Computed values

MgGe2O3 in P4mm
functional: LDA
V/N: 14 Å3/atom